DFT results

compound & symmetry & system & functional & remark & result \\
\hline
copper germanium telluride (Cu2GeTe3) & P31m & - & PET-OMat-S (machine-learned potential) & - & Voigt–Reuss–Hill shear modulus 11.00 GPa; polycrystalline Young's modulus (Hill) 30.65 GPa; C11 62.27 GPa; C12 47.92 GPa; C13 31.33 GPa; C33 81.56 GPa \\
C2 Ta1 Ti1 & R3m & - & SevenNet-0 (machine-learned potential) & without LO-TO splitting & highest phonon wavenumber at q = 0 (without LO–TO splitting) 661 cm⁻¹ \\
Al1 Au1 Ti1 & Cmcm & - & hybrid DFT (HSE06) & - & atomic volume 16.2 Å³ per atom \\
lanthanum ditelluride (LaTe2) & C2/m & under uniaxial strain of +1.5% in the [100] direction & RS-DDH & - & computed Eg (direct) 1.406 eV \\